At the r²SCAN level, PbPtTe(100) surface [P213, no. 198] shows a γ_surf of 0.6 J/m^2. According to r²SCAN, the (100) surface of LaCu3Ni4O12 [Im-3] has a γ_surf of 1.5 J/m^2. At the r²SCAN level, the (001) surface of Ca16NiSi7O32 [P1] shows a γ_surf of 1.0 J/m^2. According to r²SCAN, the (211) surface of Nb8Rh [I4/mmm] has a γ_surf of 2.6 J/m^2. At the r²SCAN level, Ti6ZnSn(111) surface [Pm-3, no. 200] shows a γ_surf of 1.8 J/m^2. At the r²SCAN level, Sr3Ta4O12(310) surface [Im-3m, no. 229] shows a γ_surf of 1.3 J/m^2. According to r²SCAN, Ag2ZnSiSe4(010) surface [Pc, no. 7] has a γ_surf of 0.2 J/m^2. According to r²SCAN, perovskite calcium zirconium sulfide(001) surface [Pnma, no. 62] has a γ_surf of 0.7 J/m^2.